Simulation summary

| Formula | Space group | Case | Functional | Remark | Result |
|---|---|---|---|---|---|
| Sn(NMe2)4 adsorbed on hydroxylated monoclinic HfO2(001), with 7.6 bridging OH per nm² | - | coverage 0.95 per nm², intact | rev-vdW-DF2//r²SCAN+rVV10 | not checked against measurements; at best metastable, as a reacted form is lower in r2SCAN+rVV10 | E<sub>ads</sub> (negative for stable adsorption) -1.67 eV |
| clean c-TaN(100) with a distorted structure | - | Cl atom (bonded to Ta of the surface) of the adsorbed product of the step MoO2Cl2 → MoO2Cl* + Cl*, adsorbate coverage of 0.65 per nm² | RPBE ΔSCF on r²SCAN+rVV10 geometries | its lab check passed, but had no case like this; the thin slab distorts; the surface is metastable, as it has a lower form; the program warned about the relaxation's electronic state; the slab is probably too thin, so it may be 0.4 eV off; the product may have lower forms | Cl 2p3/2 core-level binding energy (CLBE, Fermi-level reference, aligned to one measured peak) 198.28 eV |
| baddeleyite (ZrO<sub>2</sub>) | - | Si<sub>Zr</sub>-Va<sub>O</sub> pair, charge 0, at a 3-fold site of O, C1 symmetry, atom: the defect's Si, with 3 O as neighbours | r²SCAN | - | on-site force constant along the stiffest axis (all other atoms fixed) 24.9 eV/Å²; middle eigenvalue of the on-site force-constant matrix with all other atoms held fixed 19.2 eV/Å²; on-site force constant along the softest direction (all other atoms fixed) 15.3 eV/Å² |
| wurtzite AlN | P63mc | Be on Al's site next to C on N's site, charge -1, spin 1/2, about C3v symmetry | DD-PBE0 on HSE06 geometries | - | net spin magnetization summed over all Al sites 0.07 electrons; net spin magnetization summed over all Be sites 0.09 electrons; net spin magnetization summed over all C sites 0.65 electrons; net spin magnetization summed over all N sites 0.19 electrons |
| acid dissociation [SnCl<sub>2</sub>(H<sub>2</sub>O)] ⇌ [SnCl<sub>2</sub>(OH)]⁻ + H⁺ in water | - | - | PBE0-D3(BJ)/SMD//B3LYP-D4 with 12 explicit outer waters | the same calculation in ωB97M-V/SMD missed its lab check; the method's mean absolute error on like measurements is 2.2 log units | acidity constant pK_a at 25 °C 3.7 |
| AlSb(110) clean surface | - | reaction H2O(g) → OH* + H* (dissociative adsorption; OH goes to the Al atom and H to the Sb atom) at two bonded surface atoms (bare Al and bare Sb), 1.61 nm² surface cell | ωB97M-V//r²SCAN+rVV10 | not checked against measurements | ΔE<sub>ads</sub> before reaction (negative if bound) -1.23 eV; reaction energy with the separated reactants as the zero of energy, to the product -0.94 eV |
| amorphous oxide with a metal composition of In:Ga:Zn = 10:1:1 | - | O atom (of a hydroxyl; neighbours In at 2.14 Å (which has 6 O), In at 2.20 Å (5 O), In at 2.39 Å (6 O); H at 0.974 Å; 0.97 Å from the defect) at an O vacancy holding two H (charge +2; as one H on metal and a hydroxyl; the missing O was bonded to 2 In and 1 Ga; nearest metals Ga at 1.8 Å, In at 2.0 Å, In at 2.3 Å, In at 3.2 Å and In at 3.5 Å) | HSE06 ΔSCF on r²SCAN geometries | a learned potential made the glass; without the cell's charged background, about 0.2 eV higher per unit of positive charge | O 1s BE shift vs. mean O BE of the defect-free film 1.81 eV |
| the aqueous cleavage of the Al-N bond of AlCl2(H2O)-NHAl(OH)2(H2O) (a cluster model of AlN) by HF | - | 3 further explicit waters, etchant at 1 mol/L, a path on which the metal first binds the new group | r²SCAN-D4/SMD//B3LYP-D4 | this method missed its lab check; includes the metal's uptake of water; the metal may hold too few waters; forms with a further bridge, which can be much lower, were left out | ΔG<sub>RC</sub> relative to isolated reactants (T = 25 °C) -24.5 kJ/mol; Gibbs energy of activation for TS1 measured from the separated reactants (Al-F formation and H transfer, 25 °C) 5.2 kJ/mol; Gibbs free energy of the intermediate (bond intact, new non-water ligand on the metal) relative to the separated reactants at 25 °C -48.6 kJ/mol; relative free energy of TS2 at 25 °C (Al-N cleavage, separated reactants taken as zero) 8.4 kJ/mol; Gibbs energy ΔG of the post-reactive complex relative to the reactants at infinite separation (25 °C) -106.1 kJ/mol |
| gas-phase reaction of Cu(dmap)2 with atomic hydrogen to give Cu(CH<sub>3</sub>N(CH<sub>3</sub>)CH<sub>2</sub>C(CH<sub>3</sub>)O)(dmap) and H<sub>2</sub> | - | dmap: 1-dimethylamino-2-propoxide | transition-state theory with Eckart tunneling on r²SCAN-D4//ωB97X-D3(BJ) | not checked against measurements; spin-contaminated | log10 rate constant (cm3 molecule-1 s-1, 100 °C, high-P limit) -8.7; log10 rate constant (cm3 molecule-1 s-1, 200 °C, high-P limit) -8.8; log10 rate constant (cm3 molecule-1 s-1, 300 °C, high-P limit) -9.0; log10 rate constant (cm3 molecule-1 s-1, 400 °C, high-P limit) -9.2 |
| Hf<sub>0.5</sub>Zr<sub>0.5</sub>O<sub>2</sub>:(La,Cl) in the polar Pca2₁ phase, 6.25% cation-site La and 3.12% anion-site Cl | - | zero external stress, one Hf<sub>15</sub>Zr<sub>15</sub>La<sub>2</sub>O<sub>62</sub>Cl<sub>2</sub> SQS supercell, one domain, index 1 for the long axis and 3 for the polar axis, pointing along P relative to fluorite | r²SCAN | not checked against measurements | d<sub>33</sub> -2.0 pm/V; d<sub>31</sub> -4.0 pm/V; d<sub>32</sub> -3.3 pm/V; d<sub>15</sub> -3.6 pm/V; d<sub>24</sub> 8.4 pm/V; d33,f (clamped film, along c) -4.17 pm/V |
| bare TiSi<sub>2</sub> (001) substrate (C54 phase) | - | N atom (in C6H18N3Ti; bonded to 2 C and Ti, and to Ti of the surface; one of 2 alike) of reacted TiCp(NMe2)3 (split into C6H18N3Ti (on Si and Ti) and C5H5 (on Ti)), adsorbate coverage of 0.64 per nm² | r²SCAN+rVV10 | the thin slab distorts; the surface is metastable, as it has a lower form; other products may be lower | minimum N–C bond length 1.47 angstrom; longest N–C bond length 1.48 angstrom; bonded N–Ti distance 2.19 angstrom; adsorbate–surface N–Ti bond length 2.19 angstrom; height above the topmost non-hydrogen atom of the adsorbate-free surface 2.3 angstrom |
| a shorted capacitor of polar (Pca21) Hf0.5Zr0.5O2 (001) between O-ended RuO2(100) electrodes | - | 8 cation planes thick, ordered alloy, rutile RuO2 strained to fit the film, abrupt single-domain model, polarization counted from cubic fluorite, with 1/2 N added for each outermost cation at its top interface, at the top electrode | RPBE on r²SCAN+rVV10 geometries | the same calculation in r2SCAN+rVV10 missed its lab check; sensitive to spin; includes any change in the interface's bonding | switching-induced shift of the electron injection barrier (P away from minus toward the electrode) 0.01 eV |
| the reaction (CH3)3CNH2* → CH3C(CH2)(CH3)NH2* + H* on Mo(110) precovered with 3.6 N(CH3)2 per nm² | - | 1.12 nm² cell | harmonic transition-state theory on rev-vdW-DF2 | this method missed its lab check on clean surfaces' barriers; the layer rearranges into a higher form than its reference, and a lower one may exist; may be too fast, as any rise to the separated fragments isn't counted | log10 of the forward rate constant in s⁻¹ at 200 °C 5.5; log10 of the forward rate constant in s⁻¹ at 300 °C 6.7; log10 of the forward rate constant in s⁻¹ at 400 °C 7.6; decadic logarithm of the reactive sticking coefficient at 300 °C in the absence of blocking by the layer -10.0 |
| ZrC | Fm-3m | cleavage on the (210) plane, with a stepped cut in a cell of 4.71 × 10.54 Å | RPBE on rescaled r²SCAN geometries | not checked against measurements | ideal work of separation to form two relaxed surfaces in the most favorable configuration found with r2SCAN 4.00 J/m² |
| α-cristobalite SiO2(101) with 4.9 single silanols per nm² | - | band of the symmetric C-H stretch of CH3 bonded to N (2 modes per cell) at the reacting site after the step O-SiMe3* + Sn(NMe2)4 → O-Sn(NMe2)3* + SiMe3(NMe2) (earlier: SiMe3(NMe2) binds at O-H and loses NMe2 as HNMe2), 1.6 nm² cell | r²SCAN+rVV10 | not checked against measurements; the product may have lower forms | IR intensity per cell with the field normal to the surface 3.9 km/mol |
| CF<sub>3</sub>C(O)CC(CF<sub>3</sub>)O* fragmentation step giving CC(CF<sub>3</sub>)O* + CF<sub>3</sub>CO* on an Ir(100) slab | - | - | harmonic transition-state theory on RPBE//rev-vdW-DF2 | - | log10 of the forward rate constant in s⁻¹ at 200 °C 3.8; log10 of the forward rate constant in s⁻¹ at 300 °C 5.4; log10 of the forward rate constant in s⁻¹ at 400 °C 6.5; log10 of the reverse reaction rate per site in s⁻¹ at unit coverages and 300 °C 1.0 |
| silylation channel of the gas-phase MoO<sub>2</sub>Br<sub>2</sub> + Si<sub>2</sub>Cl<sub>6</sub> reaction leading to MoO<sub>2</sub>(SiCl<sub>3</sub>)Br + SiBrCl<sub>3</sub> | - | - | ωB97M-V//ωB97X-D3(BJ) | not checked against measurements | activation enthalpy ΔH‡ at 298 K for the singlet pathway from isolated reactants 227.7 kJ/mol |
| Li-P codoped zincblende GaN with 12.5% and 12.5% of the cations replaced, respectively | - | σ = 0, single SQS configuration, Ga<sub>36</sub>Li<sub>6</sub>P<sub>6</sub>N<sub>48</sub> | HSE06 on r²SCAN+rVV10 geometries | not checked against measurements | energy above the wurtzite phase -78.1 meV per formula unit |
| dissociation of adsorbed WO<sub>2</sub>Cl<sub>2</sub> into WO<sub>2</sub>Cl* and Cl* on Si-terminated WSi<sub>2</sub>(112) (tetragonal phase) bearing 4.0 N(CH<sub>3</sub>)<sub>2</sub> per nm² | - | surface cell area 1.24 nm² | optB88-vdW//rev-vdW-DF2 | the same calculation in rev-vdW-DF2 missed its lab check on clean surfaces' barriers; the saddle has no imaginary mode on a rigid slab; the surface itself rearranges; the layer rearranges into a higher form than its reference, and a lower one may exist | change in apparent activation energy relative to the clean surface, both measured from the gas phase 1.41 eV |
| α-Al<sub>2</sub>O<sub>3</sub> | - | C<sub>Al</sub>-Ga<sub>Al</sub> pair, charge +2, spin 1/2, about C1 symmetry, nucleus: O with 3 Al at 1.86 to 2.02 Å, with the most spin | r²SCAN on HSE06 geometries | in a test radical the isotropic part was over 25% off the all-electron value | isotropic ¹⁷O HFCC -86.5 MHz; anisotropic ¹⁷O hyperfine coupling constant b (A∥ = a + 2b) -105 MHz |
| the reaction RhCl(CO)2* → RhCl(CO)* + CO* on Rh(211) precovered with 7.5 O per nm² | - | 1.07 nm² cell | rev-vdW-DF2 | the barrier may be too high, as the path starts above the reactants' lowest state; the layer rearranges into a higher form than its reference, and a lower one may exist | Rh-C bond length in the transition state (breaking bond) 2.53 angstrom; magnitude of the TS imaginary frequency with the slab atoms held fixed 149 cm^-1; q<sub>ads</sub>(TS), net Bader charge -0.35 e; zero-point energy correction to the forward activation energy -0.03 eV |
| cubic Y2O3 | Ia-3 | vacancy of Y, on the Y site with 6 O neighbours at a mean 2.28 Å, net spin 1 μB at charge 0 and 0 μB at charge -1 | r²SCAN | one charge is never the lowest (negative U); such barriers missed their lab check, and real ones can be far lower | classical electron capture barrier at charge 0 from the configuration coordinate diagram 0.76 eV; Marcus electron-capture barrier, q = 0 1.01 eV |
| a-In-Ga-O (cation ratio In:Ga = 3:1) | - | In atom (bonded to 6 O; 2.10 Å from the defect) at an O vacancy (charge +2; the missing O was bonded to 3 In and 1 Ga; nearest metals In at 2.1 Å, Ga at 2.4 Å, In at 2.5 Å, In at 2.7 Å and Ga at 3.3 Å) | r²SCAN | such values missed their lab check, which had only other elements; a learned potential made the glass | C_Q (e²qQ/h) of ¹¹⁵In 78 MHz; quadrupolar asymmetry parameter η<sub>Q</sub> 0.82 |
| amorphous InGaZnO4 with 6.9 OH per nm² | - | band of the torsion of OH bonded to Ga (one mode per cell) at the reacting site before the step O-GaMe2* + H2O → O-GaMe(OH)* + CH4 (earlier: GaMe3 binds at O-H and loses Me as CH4), 1.2 nm² cell | PBEsol | such values missed their lab check in r2SCAN+rVV10; one small patch, and a learned potential made the glass; noisy force constants | harmonic normal-mode frequency 568 cm^-1 |